With r2SCAN+D3(BJ), we obtain for TaTi4S7Se3 (space group P3m1, #156) a density of states within about 0.4 eV of the Fermi energy of 0.320 states/eV per atom.

Calculations on tantalum phosphide (TaP) (space group I41md, #109) (+0.8% uniaxial strain along [110]) with DFT-r2SCAN yield an E(ε) − E(0) of 1.218 meV/atom and a uniaxial normal stress (compression negative) of 3.060 GPa.